Computed values

1. AlScGaN3 in I4mm, (110) surface, 4.3 Å film: PW91 ionization potential 4.2 eV
2. trirutile Fe2TeO6: PBE+U (remark: not the ground state) density of states within about 0.4 eV of the Fermi level 0.129 states/eV per atom, spin polarisation near the Fermi level 14.61 %, largest spin moment on one atom 4.155 μB [lab value: ordered moment = 4.19 μB (for Fe, 4.2 K)]
3. PtPdNi2Si2 in P3m1, no. 156: LDA volume 13 Å³ per atom
4. InVSe4 in Pmn21, no. 31, two-dimensional crystal, thickness 1 layer: LDA density of states within about 0.2 eV of the Fermi level 0.404 states/eV per atom
5. ordered Sb2S1.5Se1.5 in P2/m, no. 10: r²SCAN+D3(BJ) volume 26 Å³ per atom
6. TiPdSi2 in Pmc21, no. 26, V(Ti)⁰, 32-atom cell, μi = μi(pure element): r²SCAN defect formation energy 1.6 eV
7. Lu2AgTl in Fm-3m, no. 225: WC density of states within about 0.4 eV of the Fermi level 0.698 states/eV per atom
8. W2ZrMoSe8, sheet: PBE work function 5.4 eV
9. NiPS3 in C2/m, no. 12, two-dimensional crystal, thickness 1 layer: LDA (remark: not the ground state) net moment 0.3 μB per atom
10. NaYF4 (11-20) surface in R-3m, no. 166, 7.7 Å thick layer: r²SCAN electron affinity 0.8 eV
11. SiC in P63/mmc, no. 194, V(C)⁰, 48-atom supercell: PBE+D3(BJ) (remark: doubtful) density of states within about 0.4 eV of the Fermi level 0.051 states/eV per atom
12. Fe2CoNi in Imm2, no. 44: PET-OMat-S (machine-learned potential) shear modulus (Hill average) 43.17 GPa, Young's modulus (Hill average) 117.9 GPa, Poisson's ratio (Hill average) 0.366, longitudinal speed of sound in a polycrystal 4.906 km/s, transverse speed of sound in a polycrystal 2.258 km/s, elastic Debye temperature 338.1 K